DFT results

orthorhombic AuIn (Cmcm) / r2SCAN / magnetic moment: 0.00 μB/atom
NdMgAg2 (R-3m) / PBEsol (remark: 4f moments left out) / magnetic moment: 0.00 μB/atom
rhombohedral CuFeCl6 (R3) / r²SCAN+rVV10 / magnetic moment: 0.00 μB/atom
BaPt2 (Fd-3m) / PBE / magnetic moment: 0.00 μB/atom
tetragonal Cs3Cl4 (P4/mmm) / PBE / magnetic moment: 0.00 μB/atom
CsRbZrF6 (F-43m) / r2SCAN / magnetic moment: 0.00 μB/atom
NaAg4Pb2O6 (P31m) / r2SCAN / magnetic moment: 0.00 μB/atom
monoclinic PtSiS (Pc) / r²SCANh / magnetic moment: 0.00 μB/atom
triclinic N2Se2S4O4 (P1) / r²SCAN+D4 / magnetic moment: 0.00 μB/atom
cubic NaRhO2 (Fd-3m) / r2SCAN / magnetic moment: 0.00 μB/atom
hexagonal YbIr3B2 (P6/mmm) / PBE / magnetic moment: 0.03 μB/atom
orthorhombic PdAuPb (Pnma) / r2SCAN / magnetic moment: 0.00 μB/atom